Simulation summary

1. TiWRu₂ [P4/mmm, no. 123]: PBE mean atomic volume 15 Å³/atom
2. Cd₂AsCl [R3m, no. 160], (0001)-plane biaxial strain: +2.4%: PBEsol mean atomic volume 30 Å³/atom